Computed values

r2SCAN+rVV10 gives YBiO₃ [#161] a bulk modulus K of 71 GPa.

r2SCAN meta-GGA gives Na₂MgSnSe₄ [#82] an atomic volume of 29.4 A^3/atom.

r2SCAN meta-GGA predicts that lithium pyrosilicate [#113] has a modulus of rigidity of 61 GPa and an E of 148 GPa.

the RPA on formation and cohesion (on r2SCAN's orbitals) gives Ti4H5 [P-42m] (remark: from hcp Ti) a formation energy from exact exchange plus RPA correlation (EXX+RPA) of -0.38 eV atom⁻¹.

r2SCAN meta-GGA predicts that Fe₂Co₅(401) surface [#12] has an E_vac − EF of 4.84 eV.

r2SCAN meta-GGA gives BaMg4Au [Pmma] an E_f of -0.33 eV atom⁻¹.

r2SCAN meta-GGA gives Sc₅O₇(21̄1) surface [#2] a surface formation energy of 0.90 J m⁻².

HSE06 with spin-orbit coupling predicts that Ga₈SbAs₇ [#216] has a SOC-induced band gap narrowing (HSE06) of 0.15 eV.

r2SCAN meta-GGA gives Sc₂HfN₂ [#166] a total magnetic moment per atom of 0.00 μB/atom.

r2SCAN meta-GGA gives CaCu₃Co₄O₁₂ [#204] (remark: the magnetic order is undecided) a largest atom-resolved magnetic moment of 0.16 μB, a μ_0M_s of 0.07 T and a magnitude of the spin polarization at the Fermi level of 97 %.

r2SCAN meta-GGA predicts that Sc₂Zr₂Co₂In₅ [#10] has a bulk modulus K of 86 GPa.

r2SCAN meta-GGA gives GeSi₂O₆(111̄) surface [#15] a surface formation energy of 0.68 J m⁻².